DFT results

formula  space group  system  functional  remark  result
2H-tungsten ditelluride  -  nanosheet, layer count 2  HSE06  -  electron affinity χ 3.56 eV
Sr<sub>3</sub>ZrFe<sub>2</sub>O<sub>9</sub>  P-3m1  neutral O vacancy (V<sub>O</sub>) (next to 1 Fe and 1 Zr), 45-atom simulation cell, with respect to the elemental phases  r2SCAN+rVV10  doubtful: it includes the strain energy of another functional's geometry  formation energy E<sub>f</sub> 2.32 eV
CsSnSe<sub>3</sub>  P-1  (100) surface plane, 5.9 Å thick film  HSE06  -  electron affinity χ 2.93 eV
RaCd<sub>2</sub>P<sub>2</sub>  I4/mmm  (100) surface plane, 8.5 Å thick film  PBEsol  doubtful  work function Φ 3.60 eV
BaNi3Zn2  P6/mmm  neutral Ba vacancy, 36-atom cell, from the pure elements  HSE06  doubtful: it includes the strain energy of another functional's geometry  formation energy E<sub>f</sub> 0.85 eV
Ba<sub>5</sub>InSi<sub>2</sub>  Fmmm  -  r²SCAN  -  electronic density of states near the Fermi level (within about 0.4 eV) 0.813 states/eV per atom
PtAg  P-3m1  (0001) surface plane, 9.5 Å thick film  r2SCAN+SOC  -  work function Φ 4.72 eV
ScHf4N4  I4/m  -  PET-OMat-S (machine-learned potential)  -  stiffness matrix element C44 116.4 GPa; Poisson's ratio ν<sub>H</sub> in the Hill approximation 0.239; isotropic aggregate V<sub>P</sub> 5.619 km s⁻¹; polycrystalline transverse sound velocity 3.291 km s⁻¹; Debye temperature (elastic) 462.0 K
Cs<sub>2</sub>KCuF<sub>6</sub>  Fm-3m  S incorporated on the F sublattice (S<sub>F</sub>), on 1 of 24 sublattice sites  PBEsol  -  total spin magnetic moment of the cell 8.989 Bohr magnetons; largest single-site spin moment (m<sub>max</sub>) 1.114 Bohr magnetons
cubic boron monoarsenide  -  Cu replacing B, on 1 of 27 sublattice sites  r²SCAN  doubtful  energy of substitution 2.18 eV
Cu<sub>2</sub>CdSnSe<sub>2</sub>Te<sub>2</sub>  Fmm2  I incorporated on the Te sublattice (I<sub>Te</sub>), on 1 of 8 sublattice sites  r²SCAN  doubtful: the average over energy may be far from the value at the Fermi level itself, and can even change the other way  electronic density of states near the Fermi level (within about 0.4 eV) 0.150 states/eV per atom
PdAuSn6Sb2  C2  (100) surface, 5.8 Å film  r2SCAN+SOC  doubtful: it includes the strain energy of another functional's geometry  specific surface energy 0.36 J/m^2
NbW<sub>3</sub>Se<sub>6</sub>Te<sub>2</sub>  Pm  Mo incorporated on the W sublattice (Mo<sub>W</sub>) (site 1 of 3), on 1 of 6 sublattice sites  rVV10  -  energy of substitution -0.47 eV
zirconium diboride (ZrB<sub>2</sub>)  -  slab cut parallel to the (10-11) plane, thickness t ≈ 13 Å  vdW-DF3-opt1  -  electronic density of states near the Fermi level (within about 0.2 eV) 0.222 states/eV per atom
Cu<sub>2</sub>MoSe<sub>4</sub>  I-42m  nanosheet, 1L  HSE06  -  electron affinity χ 4.16 eV
Sc<sub>4</sub>InSe<sub>6</sub>  P2<sub>1</sub>/m  Zn incorporated on the In sublattice (Zn<sub>In</sub>), on 1 of 4 sublattice sites  PET-OMAD-S (machine-learned potential)  doubtful: a label or description may not fit the structure that was computed  energy of substitution 0.17 eV
In<sub>2</sub>GaP<sub>2</sub>Sb  Cm  Mg incorporated on the In sublattice (Mg<sub>In</sub>) (next to 3 P and 1 Sb), on 1 of 12 sublattice sites  r²SCAN  -  lattice parameter a 14.03 Å; b lattice parameter 4.117 Å; c 6.049 Å; average of the 4 shortest interatomic distances from the doping site 2.592 Å; relative change in mean atomic volume -0.628 %
V<sub>4</sub>AgGaC<sub>2</sub>  P-6m2  P incorporated on the C sublattice (P<sub>C</sub>), on 1 of 8 sublattice sites  LDA  -  electronic density of states near the Fermi level (within about 0.4 eV) 0.667 states/eV per atom
La5Ru2Zn  Fmmm  Hf substituting for La (3-fold site), 1 in 20  PBEsol  -  lattice parameter a 11.08 Å; b lattice parameter 11.04 Å; c 13.49 Å; average of the 3 shortest interatomic distances from the doping site 2.704 Å; relative change in mean atomic volume -1.729 %
In<sub>5</sub>N<sub>2</sub>P<sub>2</sub>Sb  I-4m2  (100) surface plane, 3.9 Å thick film  LDA  doubtful: it includes the strain energy of another functional's geometry  specific surface energy 0.56 J/m^2
V<sub>3</sub>PtN  C2/m  -  HSE03  -  calculated band gap E<sub>g</sub> 0.00 eV
BeZnTe2  Cm  (010) surface, 10.3 Å film  PBEsol+D3(BJ)  -  ionisation energy 5.27 eV
Ag<sub>5</sub>Pd<sub>3</sub>Al  Imm2  -  MACE-MPA-0 (machine-learned potential)  -  Hill-averaged shear modulus G<sub>H</sub> 31.75 GPa; VRH-averaged elastic modulus E 86.40 GPa; highest phonon frequency at q = 0 for the cell used in the calculation 191.6 1/cm; energy of mixing ΔE<sub>mix</sub> (reference states: Pd<sub>8</sub>Al and Ag<sub>8</sub>Al, both in space group I4/mmm) -63.62 meV per atom; Poisson's ratio ν<sub>H</sub> in the Hill approximation 0.360; isotropic aggregate V<sub>P</sub> 3.844 km s⁻¹
BaLaSi<sub>2</sub>  P2<sub>1</sub>/m  Sr incorporated on the Ba sublattice (Sr<sub>Ba</sub>), on 1 of 8 sublattice sites  HSE06  -  energy of substitution 0.05 eV
6H-silicon carbide  -  Cu incorporated on the Si sublattice (Cu<sub>Si</sub>) (site 1 of 3), on 1 of 24 sublattice sites  PBEsol  doubtful  total spin magnetic moment of the cell 1.029 Bohr magnetons
GaBiO<sub>4</sub>  Cmmm  Cl incorporated on the O sublattice (Cl<sub>O</sub>) (next to 1 Bi and 2 Ga), on 1 of 16 sublattice sites  r²SCAN  doubtful: the result may have an error that comes from the set-up or the analysis  average of the 3 shortest interatomic distances from the doping site 2.458 Å
ordered Na<sub>0.5</sub>Li<sub>0.5</sub>HS  C2  -  HSE06  -  lattice parameter a 5.791 Å; b lattice parameter 5.781 Å; c 6.699 Å
L12 Fe<sub>3</sub>Ga  -  Mn incorporated on the Fe sublattice (Mn<sub>Fe</sub>), on 1 of 24 sublattice sites  r²SCAN  -  electronic density of states near the Fermi level (within about 0.4 eV) 0.489 states/eV per atom; near-E<sub>F</sub> spin polarization -51.29 %; total spin magnetic moment of the cell 58.77 Bohr magnetons; largest single-site spin moment (m<sub>max</sub>) 3.048 Bohr magnetons
Fr2NaRhF6  #225  Pb incorporated on the Na sublattice (Pb_Na), on 1 of 4 sublattice sites  DD-r2SCANH  -  calculated largest gap near E<sub>F</sub> 4.018 eV; calculated energy gap between occupied and unoccupied states 0.000 eV; total spin magnetic moment of the cell 1 Bohr magnetons; largest single-site spin moment (m<sub>max</sub>) 0.321 Bohr magnetons
In6Ga2As5Sb3  Pm  Te substituting for As (site 3 of 5), 1 in 10  HSE06  -  energy of substitution 0.40 eV
francium astatide (FrAt)  Pm-3m  neutral Fr self-interstitial (Fr<sub>i</sub>), 32-atom simulation cell  r²SCAN  -  maximum host-atom displacement 1.117 Å
NiCu8  I4/mmm  Li substituting for Cu (next to 10 Cu and 2 Ni), 1 in 24  PBEsol  -  lattice parameter a 7.520 Å; c 3.558 Å; average of the 12 shortest interatomic distances from the doping site 2.509 Å; relative change in mean atomic volume 0.023 %